Simulation summary

K2VBr2F4 (Fmmm, no. 69) by r²SCAN with spin–orbit coupling → μ₀M_spin 0.06 T
Ba2AuGa2 (C2/c, no. 15) by r²SCAN → interband ε2 at 3 eV 12, interband ε2 at 5 eV 5.0
NbS2F2 (P-1, no. 2) by r²SCAN+rVV10 shifted to the HSE06 gap → refractive index at 54° from [001] at a wavelength of 589 nm 2.39, RI at 589 nm (vibration direction 30° from a) 2.43, n(589 nm) at 29° from the b axis 2.63
Zr4Rh (Cc, no. 9) by r²SCAN → CIE 1976 lightness 82, a* value 0.00, color parameter b* 5, C* 5